Simulation summary

r2SCAN run on Ag2RhSr4, (110) thin film, roughly 13 angstroms thick, using the ordered phase's crystallographic axes, outermost strontium atoms replaced by calcium finished: vacuum work function = 2.78 eV
BLYP run on Ni2Co, (0001) thin film, slab thickness ca. 12 Å, Miller indices {111} in the underlying cubic lattice, Pt substitution at the outermost Ni positions finished: vacuum work function = 5.08 eV
vdW-DF run on RhV (space group Cmmm), (100) face, 17.3 Å thick layer finished: vacuum work function = 4.19 eV
LDA run on CdNa2SiSe4 (space group I-42m), (001) face, 9.9 Å thick layer finished: vacuum work function = 5.45 eV